Computed values

| Formula | Space group | Method | Remark | Mixing energy relative to TeOSe and TeOS in the P21/m structure [meV per atom] |
|---|---|---|---|---|
| O2SSeTe2 | Pm | HSE12 | doubtful: it includes the strain energy of another functional's geometry | 2.722 |
| O4SSe3Te4 | Cm | LDA | doubtful: it includes the strain energy of another functional's geometry | 2.424 |